fcc Cu symmetric tilt Σ5 (310)/[001] GB with Te solute, on a Cu site at a distance of 1.6 Å from the grain boundary plane, 1 solute atom per 0.81 nm² of boundary; r2SCAN meta-GGA (remark: this method missed its lab check); segregation energy from a substitutional site in bulk Cu (negative if bound): -0.54 eV